Simulation summary

Compound; Space group; Case; Functional; Remark; Result
Ga2S3; No. 44; native S interstitial (S_{i}); r²SCAN with HSE06 band edges; further charges may be stable; "(0/-2) transition level above the valence band 2.21 eV; (0/-2) transition level below the conduction band 0.37 eV"
LiNb6Cl19; No. 51; S substitutional on Cl (S_{Cl}), 4j site at (0.15, 0.5, 0.93); r²SCAN+rVV10 with HSE06 band edges; -; "(+1/0) donor level above the valence band 0.19 eV; (+1/0) donor level below the conduction band 1.49 eV; (0/-1) acceptor level above the valence band 1.07 eV; (0/-1) acceptor level below the conduction band 0.61 eV"
β-V2O5; P21/m; S on O's site, site 2e at 0.68 0.25 0.0; r²SCAN+rVV10 with HSE06 band edges; further charges may be stable; "(+4/+2) transition level above the valence band 2.08 eV; (+4/+2) transition level below the conduction band 0.81 eV; (+2/+1) double donor level above the valence band 2.19 eV; (+2/+1) double donor level below the conduction band 0.70 eV; (+1/0) donor level above the valence band 2.36 eV; (+1/0) donor level below the conduction band 0.53 eV"
diamond cubic Si; Fd-3m; N on Si's site next to interstitial C; DFT (r2SCAN); -; "(+1/0) donor level above the valence band 0.16 eV; (0/-1) acceptor level above the valence band 0.71 eV"
sinoite (Si2N2O); -; interstitial H complexed with an O-on-N antisite defect (H_{i}–O_{N}); hybrid DFT (HSE06); the host may rearrange around O_N–H_i(-2); "(0/-2) transition level above the valence band 5.76 eV; (0/-2) transition level below the conduction band 0.85 eV"
Zn2SeS; P3m1; interstitial H; hybrid DFT (HSE06); -; "(+1/-1) transition level above the valence band 1.78 eV; (+1/-1) transition level below the conduction band 0.88 eV"
alpha-Zn2V2O7; No. 15; Li substitutional on Zn (Li_{Zn}); r²SCAN with HSE06 band edges; further charges may be stable; "(+1/-1) transition level above the valence band 0.71 eV; (+1/-1) transition level below the conduction band 3.33 eV"
BeP2; No. 15; P vacancy (V_{P}), 4e Wyckoff site, (x, y, z) = (0, 0.07, 0.25); r²SCAN with HSE06 band edges; further charges may be stable; "(+1/0) donor level above the valence band 0.59 eV; (+1/0) donor level below the conduction band 0.96 eV; (0/-1) acceptor level above the valence band 1.41 eV; (0/-1) acceptor level below the conduction band 0.14 eV"
InGaAs2; No. 122; native Ga interstitial (Ga_{i}); hybrid DFT (HSE06); further charges may be stable; "(+1/0) donor level above the valence band 0.86 eV; (+1/0) donor level below the conduction band 0.00 eV"
Ca2BiVO6; Cmc21; Li on Ca's site; r²SCAN with HSE06 band edges; further charges may be stable; "(+1/-1) transition level above the valence band 0.53 eV; (+1/-1) transition level below the conduction band 3.67 eV"
beta-Si3N4; -; N vacancy complexed with a Si-on-N antisite defect (V_{N}–Si_{N}); PBE0; -; "(+3/+2) triple donor level above the valence band 0.47 eV; (+2/+1) double donor level above the valence band 2.11 eV; (+1/0) donor level above the valence band 2.22 eV; (0/-2) transition level above the valence band 4.02 eV; (-2/-3) triple acceptor level above the valence band 5.84 eV"
HgZn2Te3; No. 9; Te vacancy (V_{Te}), Wyckoff position 4a (0.14, 0.09, 0.39); hybrid DFT (HSE06); -; "(+2/0) transition level above the valence band 0.54 eV; (+2/0) transition level below the conduction band 0.89 eV; (0/-2) transition level above the valence band 1.06 eV; (0/-2) transition level below the conduction band 0.38 eV"
AgZn3InS5; No. 1; Ag-on-Zn antisite defect (Ag_{Zn}), Wyckoff position 1a (0.5, 0.34, 0.01); hybrid DFT (HSE06); further charges may be stable; "(0/-1) acceptor level above the valence band 0.39 eV; (0/-1) acceptor level below the conduction band 2.01 eV"
Cu2SiSeS2; No. 44; interstitial H (H_{i}); r²SCAN with HSE06 band edges; -; "(+1/-1) transition level above the valence band 0.55 eV; (+1/-1) transition level below the conduction band 0.71 eV"
HgCdTe2; No. 8; Te vacancy (V_{Te}), Wyckoff position 2a (0.44, 0, 0.81); DD-RSH-CAM; further charges may be stable; "(+2/0) transition level above the valence band 0.64 eV; (+2/0) transition level below the conduction band 0.33 eV"
AlN; F-43m; N on Al's site; hybrid DFT (HSE06); -; "(+2/+1) double donor level above the valence band 1.51 eV; (+2/+1) double donor level below the conduction band 3.05 eV; (+1/0) donor level above the valence band 2.27 eV; (+1/0) donor level below the conduction band 2.29 eV; (0/-1) acceptor level above the valence band 3.18 eV; (0/-1) acceptor level below the conduction band 1.38 eV"
wurtz-stannite Cu2MgSiS4; -; Cu vacancy (V_{Cu}); hybrid DFT (HSE06); -; "(0/-1) acceptor level above the valence band 0.21 eV; (0/-1) acceptor level below the conduction band 2.85 eV"
wurtzite GaN; -; Ge substitutional on Ga complexed with a C substitutional on N (Ge_{Ga}–C_{N}); DFT (r2SCAN); -; (+1/0) donor level above the valence band -0.13 eV
CdAl4As4Se; R3m; O on As's site, site 3a at 0 0 0.05; r²SCAN with HSE06 band edges; -; "(+1/-1) transition level above the valence band 1.17 eV; (+1/-1) transition level below the conduction band 1.07 eV"
Sn3GeO8; No. 71; native Ge interstitial (Ge_{i}); hybrid DFT (HSE06); further charges may be stable; "(+4/+2) transition level above the valence band 1.75 eV; (+4/+2) transition level below the conduction band 1.14 eV; (+2/+1) double donor level above the valence band 2.81 eV; (+2/+1) double donor level below the conduction band 0.08 eV; (+1/0) donor level above the valence band 2.87 eV; (+1/0) donor level below the conduction band 0.02 eV"
rutile GeO2; -; N substitutional on O (N_{O}); r²SCAN with HSE06 band edges; -; "(+1/0) donor level above the valence band 0.16 eV; (+1/0) donor level below the conduction band 3.58 eV; (0/-1) acceptor level above the valence band 2.41 eV; (0/-1) acceptor level below the conduction band 1.33 eV"
α-MgSO4; -; Cl substitutional on O (Cl_{O}), at (x, y, z) = (0.23, 0.46, 0.25), Wyckoff 8g; hybrid DFT (HSE06); -; "(+1/-1) transition level above the valence band 3.89 eV; (+1/-1) transition level below the conduction band 3.90 eV"
Lu2Ge2O7; No. 2; interstitial H (H_{i}); r²SCAN with HSE06 band edges; -; "(+1/-1) transition level above the valence band 3.64 eV; (+1/-1) transition level below the conduction band 1.66 eV"
M-type LuTaO4; -; W substitutional on Ta (W_{Ta}); DD-RSH-CAM; -; "(+1/0) donor level above the valence band 4.17 eV; (+1/0) donor level below the conduction band 2.76 eV; (0/-1) acceptor level above the valence band 5.03 eV; (0/-1) acceptor level below the conduction band 1.90 eV"